[DFT-PBEsol] Cu5CoY6 in C2/m, No. 12, Li replacing Cu (site 2 of 3), 1 of 10 replaced: DOS within ~0.4 eV of E_F = 0.725 states/eV per atom
[DFT-r2SCAN] beta-TiAl2O5, Cr replacing Ti, 1 of 6 replaced: ΔE_sub = 3.8 eV
[HSE06+D3(BJ)] In6TeS2Se3 in Cm, No. 8, sheet, 1L: computed electronic band gap = 2.3 eV
[DFT-PBEsol] IrLaGe in P63/mmc, No. 194, neutral Ir-on-Ge antisite defect, 24-atom host supercell: DOS within ~0.4 eV of E_F = 0.757 states/eV per atom
[WC] Zn2GeTe4 in I-42m, No. 121: m_e* = 0.54 m_e
[DFT-PBEsol] GaScMg(001) surface in Pnma, No. 62, 4.1-Å-thick slab: DOS within ~0.2 eV of E_F = 1.220 states/eV per atom
[DFT-r2SCAN] Zn3Ni2Ba in Cmcm, No. 63: cell volume per atom = 18 Å3/atom
[DFT-PBEsol] Sc4Zn3Si in R-3m, (10-10) surface, 4.0 Å film: electron work function = 3.5 eV
[DFT-r2SCAN] MoVTa4(101) surface in P4/mmm, No. 123, 12.1-Å-thick slab: average nearest-neighbor distance = 2.680 Å, z_max − z_min of the slab's atomic positions = 10.88 Å, smallest interatomic separation = 2.577 Å
[DFT-HSE06] SrVZnF6 in P312, (11-20) surface, 5.4 Å film: VBM depth below vacuum = 4.9 eV
[AM05] Cu2Au8Mn(110) surface in C2/m, No. 12, 7.7-Å-thick slab: net spin moment = 0.4 μB/atom
[DFT-r2SCAN] NiIr9Cr2 in P4/mmm, No. 123, neutral Ir-site vacancy (site 1 of 4), 48-atom host supercell (remark: doubtful): average outward displacement of the defect's nearest neighbors = -0.024 Å, maximum host-atom displacement = 0.036 Å